{"formula": "amorphous InGaZnO₄ with a low mass density of 5.24 g cm⁻³", "case": "O atom (neighbours Ga at 2.00 Å (which has 5 O), Ga at 2.02 Å (4 O), In at 2.25 Å (4 O), In at 2.27 Å (3 O); 3.01 Å from the defect) at an O vacancy holding one H (charge 0; as H on metal; the missing O was bonded to 2 In and 2 Zn; nearest metals In at 1.8 Å, In at 2.2 Å, Zn at 2.3 Å, Zn at 2.5 Å and Ga at 4.0 Å)", "xc": "r2SCAN meta-GGA", "remark": "not checked against measurements; a learned potential made the glass; this form is never the stable one in HSE06", "isotropic hyperfine interaction constant of the ¹⁷O nucleus [MHz]": -137, "smallest-magnitude ¹⁷O A-tensor principal component [MHz]": -119, "principal ¹⁷O hyperfine coupling constant of intermediate magnitude [MHz]": -120, "oxygen-17 principal hyperfine parameter A of largest magnitude [MHz]": -172}
{"formula": "SiO₂(101) surface in the α-cristobalite phase with a silanol number of 4.9 OH/nm² (single silanols)", "case": "etch step (*CH2)2(*O)SiF + HF(g) → (*CH2)2SiF2 + *OH (HF breaking the Si-O back bond; CH2 in place of two of the site's O neighbours), 1.63 nm² supercell", "xc": "transition-state theory on r²SCAN+rVV10", "remark": "this method missed its lab check on barriers", "decadic logarithm of the barrier-crossing frequency per vacant site in s⁻¹ from the gas at 1 Torr and 250 °C": -7.8, "decadic logarithm of the barrier-crossing frequency per vacant site in s⁻¹ from the gas at 1 Torr and 600 °C": -3.7, "base-10 logarithm of the first-order rate constant in s⁻¹ for reaction of the adsorbed reactant at 25 °C": -16.6, "base-10 logarithm of the first-order rate constant in s⁻¹ for reaction of the adsorbed reactant at 250 °C": -4.2, "base-10 logarithm of the first-order rate constant in s⁻¹ for reaction of the adsorbed reactant at 600 °C": 2.3}